At the PBEsol + transition-state theory with r2SCAN vibrations level, TiSi [Pnma] (0.2 at.% excess Si) (remark: the same calculation in r2SCAN missed its lab check on diffusion in compounds; leaves out a mechanism that could be faster; a lower path may exist) shows an Arrhenius activation energy of the c-axis mass-transport diffusion coefficient of Ti (not the tracer coefficient) at 300 °C of 3.38 eV, a base-10 logarithm of the net-transport diffusion coefficient of titanium along [001], as distinct from its tracer value, in cm²/s at 100 °C of -50.2, a base-10 logarithm of the net-transport diffusion coefficient of titanium along [001], as distinct from its tracer value, in cm²/s at 300 °C of -34.3 and a base-10 logarithm of the net-transport diffusion coefficient of titanium along [001], as distinct from its tracer value, in cm²/s at 400 °C of -29.9.
According to PBEsol + transition-state theory with r2SCAN vibrations, Ti5Si3 [P63/mcm] (stoichiometric crystal) (remark: the same calculation in r2SCAN missed its lab check on diffusion in compounds; a lower path may exist) has an activation energy for net-transport (non-tracer) diffusion of Ti in the basal plane at 300 °C of 5.12 eV, a base-10 logarithm of the in-plane (basal) diffusion coefficient of Ti for net transport rather than tracer motion, in cm²/s, at 100 °C of -67.6, a base-10 logarithm of the in-plane (basal) diffusion coefficient of Ti for net transport rather than tracer motion, in cm²/s, at 300 °C of -43.5 and a base-10 logarithm of the in-plane (basal) diffusion coefficient of Ti for net transport rather than tracer motion, in cm²/s, at 400 °C of -36.8.
At the RPBE + transition-state theory with r2SCAN vibrations level, Al2Ti [Cmmm] (0.2 at.% excess Ti, with the a axis shorter than b) (remark: the same calculation in r2SCAN missed its lab check on diffusion in compounds; a lower path may exist) shows an Arrhenius activation energy of the c-axis mass-transport diffusion coefficient of Ti (not the tracer coefficient) at 300 °C of 2.36 eV, a base-10 logarithm of the net-transport diffusion coefficient of titanium along [001], as distinct from its tracer value, in cm²/s at 100 °C of -36.1, a base-10 logarithm of the net-transport diffusion coefficient of titanium along [001], as distinct from its tracer value, in cm²/s at 300 °C of -24.9 and a base-10 logarithm of the net-transport diffusion coefficient of titanium along [001], as distinct from its tracer value, in cm²/s at 400 °C of -21.9.
At the RPBE + transition-state theory with r2SCAN vibrations level, orthorhombic TiSi2 [Cmcm, No. 63] (0.2 at.% Si-rich) (remark: the same calculation in r2SCAN missed its lab check on diffusion in compounds; leaves out a mechanism that could be faster; a lower path may exist) shows an activation energy for net-transport (not tracer) diffusion of Ti along the b axis at 300 °C of 4.21 eV, a log₁₀(Db / cm² s⁻¹) for net Ti transport at 100 °C (non-tracer) of -56.0, a log₁₀(Db / cm² s⁻¹) for net Ti transport at 300 °C (non-tracer) of -36.2 and a log₁₀(Db / cm² s⁻¹) for net Ti transport at 400 °C (non-tracer) of -30.7.